Simulation summary

InAgAsO5 [C2/m] / r2SCAN+rVV10 / volume per atom 14 Å³/atom
Ca2TeBr2 [P-3m1] / r2SCAN+rVV10 / crystallographic density Dx 3.79 g cm⁻³ / E_compound − E_competing phases 11 meV/atom / cohesive energy per atom 4.12 eV per atom
WP2Se7 [C2] / r2SCAN+rVV10 / crystallographic density Dx 4.53 g cm⁻³ / E_compound − E_competing phases 137 meV/atom / cohesive energy per atom 3.52 eV per atom
NaBa3YB3O9Cl [C222_1] / r2SCAN meta-GGA / net spin moment 0.0 μ_B/atom
Ru2PdO4 [P2/m] / r2SCAN meta-GGA / net spin moment 0.0 μ_B/atom
FeLi3N2 [Ibam] / r2SCAN meta-GGA / maximum local moment m_max 0.85 Bohr magnetons / saturation magnetic polarisation Js 0.22 T
Cu2RuTe3 [Pmn21] / r2SCAN+rVV10 / net spin moment 0.0 μ_B/atom
Ni3Nb2P4 [Pnma] / r2SCAN meta-GGA / volume per atom 13 Å³/atom
TiZrCu2O6 [C2/c] / r2SCAN meta-GGA / maximum local moment m_max 0.66 Bohr magnetons / saturation magnetic polarisation Js 0.00 T / E(lowest non-FM order) − E(FM) -7.7 meV per magnetic atom
Ta6C5(1 3 1) [C2/m] / r2SCAN meta-GGA / work function 3.6 eV
Ca7B2 [P-3m1] / r2SCAN meta-GGA (remark: the magnetic order is undecided) / maximum local moment m_max 0.10 Bohr magnetons / saturation magnetic polarisation Js 0.01 T
CuFeSc2O5 [P-6m2] / r2SCAN+U / volume per atom 12 Å³/atom